Computed values

* In8Ga8Te15I (Imm2): DFT-PBEsol length of lattice vector a 11.81 Å, lattice parameter b 13.33 Å, c 11.80 Å
* tetragonal Mn₂B (I4/mcm, no. 140), (100)-oriented surface, d_slab = 7.5 Å: DFT (LDA) (remark: doubtful: the pseudopotential, basis or grid may have caused an error) electron work function 3.0 eV
* tetragonal Cs₂UO₄ (I4/mmm, no. 139), niobium substitutional on uranium, sublattice concentration 1/5: DFT-PBEsol theoretical max. energy gap near EF 1.877 eV, theoretical HOMO-LUMO gap 0.000 eV
* Y6AsSe5 (C2/m), N substituting for Se (site 2 of 3), 1 in 15: DFT (LDA) density of states within about 0.4 eV of the Fermi energy 0.417 states/eV per atom
* tetragonal NbAgIn₂ (P4/mmm, no. 123), magnesium substitutional on silver, sublattice concentration 1/8: HISS density of states within about 0.4 eV of the Fermi energy 0.208 states/eV per atom
* cubic BaMg₃ (Fm3̄m, no. 225), (110)-oriented surface, d_slab = 22.0 Å: DFT-HSE06 density of states within about 0.2 eV of the Fermi energy 0.597 states/eV per atom
* orthorhombic Ag₂ClBr (Fmm2, no. 42), (100)-oriented surface, d_slab = 16.8 Å: mTASK EA 2.8 eV
* orthorhombic ZrPdIn₂ (Cmcm, no. 63), (001)-oriented surface, d_slab = 10.4 Å: DFT-r2SCAN electron work function 4.2 eV